r2SCAN+D3(BJ) predicts that NbVS4 in C2/m has an average distance d_avg from Nb to the 6 nearest atoms of 2.451 angstrom and an average distance d_avg from V to the 6 nearest atoms of 2.392 angstrom.
r2SCAN meta-GGA gives Hf4Nb3C7 in C2/m, monoclinic an average distance d_avg from Nb to the 6 nearest atoms of 2.261 angstrom.
r2SCAN meta-GGA gives Nb3WC4 in Fmm2, orthorhombic an average distance d_avg from Nb to the 6 nearest atoms of 2.266 angstrom.
rev-vdW-DF2 gives Nb3ReSe8 in Cm, monoclinic an average distance d_avg from Nb to the 6 nearest atoms of 2.596 angstrom.
HSE06 hybrid DFT gives TaNb3Sn2O12 in P1, triclinic an average distance d_avg from Nb to the 6 nearest atoms of 2.006 angstrom.
r2SCAN meta-GGA gives TaNbAsP in Cm, monoclinic an average distance d_avg from Nb to the 6 nearest atoms of 2.584 angstrom and an average distance d_avg from Ta to the 6 nearest atoms of 2.578 angstrom.
r2SCAN+D3(BJ) predicts that Nb2VS6 in Cm, monoclinic has an average distance d_avg from Nb to the 6 nearest atoms of 2.460 angstrom and an average distance d_avg from V to the 6 nearest atoms of 2.410 angstrom.
r2SCAN+D3(BJ) predicts that NbMoSe4 in C2/m, monoclinic has an average distance d_avg from Nb to the 6 nearest atoms of 2.577 angstrom.